BaSc$_{2}$Pt$_{2}$ (space group I4/mmm, #139)
functional: r2SCAN meta-GGA
average DOS within approximately ±0.4 eV of the Fermi level: 0.812 states/eV per atom

BaRuIrAs$_{2}$ (space group I$\bar{4}$m2, #119), (100)-oriented surface, thickness t = 6.1 Å
functional: PET-MAD-S 1.6 (machine-learned potential)
surface energy per unit area: 1.34 J/m^2

Pt$_{2}$Ni$_{2}$Cu$_{5}$Al (space group C2, #5), (100)-oriented surface, thickness t = 4.2 Å
functional: r²SCAN+rVV10
remark: doubtful: it includes the strain energy of another functional's geometry
surface energy per unit area: 1.94 J/m^2

MoTlOI$_{4}$ (space group C2, #5), 2D sheet, 3-layer-thick film
functional: r²SCAN+rVV10
remark: not the ground state
electron affinity χ: 5.21 eV